DFT results

gaseous Mo(NMe2)3, name: tris(dimethylamido)molybdenum / ωB97M-V//ωB97X-D3(BJ) (remark: not checked against measurements) / vertical ionization energy: 7.18 eV / vertical electron affinity: 0.10 eV / adiabatic electron affinity: 0.24 eV / anion vertical detachment energy: 0.24 eV
reaction Ir(Cp)* + O* → Ir(cyclo[CCHCHCHCH])* + OH* on Ir(211) / r²SCAN+rVV10//rev-vdW-DF2 (remark: this method puts whole depositions too far uphill) / reaction energy (each species adsorbed separately): 0.00 eV
Si(001)-(2×1) with all other surface sites capped by H, reaction SiHCl(g) → SiHCl* (addition to dangling bonds; the Si atom bridges the two sites) at the two atoms of one dimer (bare Si and bare Si), lateral cell area of 2.36 nm² / r²SCAN+rVV10 (remark: not checked against measurements) / reaction energy (from the separated reactants to the product): -3.39 eV
gas-phase ion-pair formation e⁻ + EtCOOH → CH3CH2CO2⁺ (rearranged) + H⁻ + e⁻, parent molecule: propionic acid / PBE0-D3(BJ)//ωB97X-D3(BJ) (remark: not checked against measurements) / thermochemical threshold energy at 0 K: 11.09 eV
m-HfO2, nearest-neighbor Mg_{Hf}–C_{O} pair, charge +2, at a 3-fold site of O, C1 symmetry, local vibrational mode: the highest of 3, mainly a stretch of O-C / DFT (r2SCAN) / share of the mode's kinetic energy (on the defect's C): 0.60 / share of the mode's kinetic energy (on an O 1.31 Å from the defect's C): 0.33 / share of the mode's kinetic energy (on an O 1.33 Å from the defect's C): 0.07
AlH(CH3)2F_ads → AlH(CH3)2_ads + F_ads on aluminum-terminated RuAl(100) / optB88-vdW//rev-vdW-DF2 (remark: the same calculation in rev-vdW-DF2 missed its lab check) / activation barrier from the adsorbed reactant: 0.49 eV
bare Ru(0001), reaction [C6H15O3Si]* + Hf(OtBu)4 → OtBu* + [C6H15O3Si]Hf(OtBu)3* (Hf(OtBu)4 = tetrakis(tert-butoxo)hafnium) at a full inhibitor layer of trimethoxy(propyl)silane (bound by Si(nPr)(OMe)3 → SiC6H15O3* + ½ H2; 1.9 per nm²), less one molecule per cell,, 1.57 nm² cell, gas at 10 Pa / transition-state theory on optB88-vdW//r²SCAN+rVV10 (remark: not checked against measurements; an unconfirmed saddle; with estimated vibrations) / log10 of the rate constant of the reaction from the adsorbed state in s⁻¹ (250 °C): -9.3
the aqueous cleavage of the Si-N bond of Si(NH2)3-NH2 (a cluster model of silicon nitride) by H3PO4, 3 further explicit waters, etchant at 1 mol/L, associative path / LC-ωPBE-D3(BJ)/SMD//B3LYP-D4 (remark: this method missed its lab check) / Gibbs energy of the third transition state relative to the separated reactants (Si-O forms, 25 °C): -51.9 kJ/mol / Gibbs energy of the fourth intermediate relative to the separated reactants (adduct, 25 °C): -89.9 kJ/mol / Gibbs energy of the fourth transition state relative to the separated reactants (Si-N breaks, 25 °C): -51.3 kJ/mol / Gibbs energy of the product complex relative to the separated reactants (25 °C): -90.2 kJ/mol
amorphous InGaZnO4 (cooled at 270 K/ps), In atom (neighbours O at 2.12, 2.15, 2.18, 2.21, 2.28 and 2.28 Å; nearest metal Zn at 3.05 Å; 5.17 Å from the defect) at an O vacancy (charge +1; the missing O was bonded to 2 In and 1 Ga; nearest metals In at 1.1 Å, In at 2.4 Å, Ga at 2.9 Å, Ga at 3.3 Å and Zn at 3.7 Å) / HSE06 on r²SCAN geometries (remark: not checked against measurements; a learned potential made the glass; the structure isn't a minimum in HSE06; this method's Ga and In couplings were 30 to 70% too small in two measured radicals; the isotropic part lacks core polarization; this form is never the stable one in HSE06) / isotropic ¹¹⁵In hyperfine coupling: 34.6 MHz / principal ¹¹⁵In hyperfine value (smallest in size): 33.6 MHz / principal ¹¹⁵In hyperfine value (middle in size): 33.8 MHz / principal ¹¹⁵In hyperfine value (largest in size): 36.3 MHz
h-BN-like GaN with 25% Sc substitution on the cation sublattice, layers constrained to be planar, wz (0001) in-plane lattice, ε∥ = -2%, 1 SQS, Ga36Sc12N48 / DFT-LDA (remark: not checked against measurements) / lattice constant a: 3.174 Å / lattice constant c: 5.075 Å
Si3H8(ads) on Si-terminated t-MoSi2(112) with preadsorbed Si (16.9 nm⁻²), lateral cell area: 1.24 nm² / rev-vdW-DF2 (remark: the surface itself rearranges; the layer rearranges into a lower form than its reference; the layer has a lower arrangement that the search missed) / longest Si-H bond length within the adsorbate: 1.50 Å / Si-Si bond length within the adsorbate: 2.35 Å
Cl substituting for Cu at the Σ5 (310)[001] symmetric tilt grain boundary in θ-CuAl2, one solute atom per 0.91 nm² / RPBE (remark: not checked against measurements; the solute relaxes over 1 Å off that site) / segregation energy from a substitutional site in bulk CuAl2 (negative if bound) (most stable site): -0.65 eV